At the DFT-HSE06 level, Pt5PbP (P4/mmm) shows a density of states within about 0.2 eV of the Fermi level of 0.249 states/eV per atom. According to PBEsol+DMFT, L10 NiFe (P4/mmm) has a largest lasting moment of a d shell in the paramagnet of 2.227 μB and a largest instantaneous moment of a d shell of 2.581 μB. According to PET-OMAD-S (machine-learned potential), B4Al2PSb5 (P3m1) (remark: without LO-TO splitting) has a top optical phonon of 651 cm-1. According to HSE06+D3(BJ), KrF3 (P2_1/c) has a lowest optical phonon at the zone centre (negative if imaginary) of 24.93 cm⁻¹. According to WC, C15 TaV2 (Fd-3m) has an energy of formation of -0.11 eV/atom. At the DFT-PBEsol level, Re5Ga (Cmmm) shows a bulk modulus of 323 GPa. According to DFT-r2SCAN, Mg2Ni2Al (Immm) (under +2.25% shear between [001] and [100]) has a mean distance to the nearest neighbour of 2.485 Å, a shortest distance from Al to its first shell of neighbours of 2.347 Å and a longest distance from Al to its first shell of neighbours of 2.347 Å. At the DFT-PBEsol level, MgZrSi2O7 (C2) shows a mean electron mass of 1.22 m_e.